Computed values

a (001)-oriented NaCl-type lanthanum arsenide surface (9.3 Å film) was studied in PW91+SOC, where its ionization potential equals 3.74 eV. Within rSCAN, a (11-20)-oriented CuPt-ordered GaInP2 surface in R3m (6.0 Å film) is found to have an ionization potential of 5.59 eV. Within DFT (PBEsol), a (110)-oriented ZnCdTe2 surface in I-42d (11.1 Å film) is found to have an ionization potential of 5.21 eV. a (11-20)-oriented In2AsSb surface in R3m (8.9 Å film) was studied in DFT (PBEsol), where its ionization potential equals 4.74 eV. a (110)-oriented GeSiO4 surface in C2221 (10.0 Å film) was studied in DFT (PBEsol), where its ionization potential equals 8.08 eV. a (110)-oriented cubic indium(III) phosphide surface in F-43m (8.2 Å film) was studied in PBE+D3, where its ionization potential equals 5.15 eV. As measured, the (110) surface of InP (F-43m) has an ionisation energy of 5.68 eV (single crystal, (110) face, photoelectric threshold). Within revPBE, a sheet of PtSnSe4 is found to have an ionization potential of 5.33 eV. a (11-20)-oriented SnSi3 surface in P3m1 (6.1 Å film, hydrogen-capped) was studied in HSE03, where its ionization potential equals 5.44 eV. The (11-20) surface of In3PAsSb in P3m1 (8.7 Å film) was studied in DFT (PBE), where its ionization potential equals 4.73 eV. V_Te× (next to 3 Bi) in a sheet of GeBi2Te4 (28-atom cell) was studied in DFT (PBEsol) (remark: doubtful), where its ionization potential equals 5.16 eV. The (001) surface of Sc2AlN3 in Immm (18.3 Å film) was studied in DFT (PBE), where its ionization potential equals 3.32 eV. A sheet of GaTlSSe was studied in HSE06@PBE (remark: doubtful), where its ionization potential equals 5.84 eV.